formula; space group; functional; result
Zr2Co3Cu; P6_3/mmc; r²SCAN; "interband ε2 (0.5 eV) 71; interband ε2 (0.75 eV) 49; interband ε2 (1 eV) 51; interband ε2 (1.25 eV) 48; interband ε2 (1.5 eV) 40; interband ε2 (2 eV) 28"
V2GaN; R-3m; r²SCAN; "interband ε2 (3 eV) 13; interband ε2 (5 eV) 11"
La2IrIn; Cmcm; r²SCAN; "interband ε2 (3 eV) 12; interband ε2 (5 eV) 8.8"
V2MoMn; Fm-3m; r²SCAN; "interband ε2 (0.5 eV) 59; interband ε2 (0.75 eV) 43; interband ε2 (1 eV) 41; interband ε2 (1.25 eV) 32; interband ε2 (1.5 eV) 27; interband ε2 (2 eV) 25"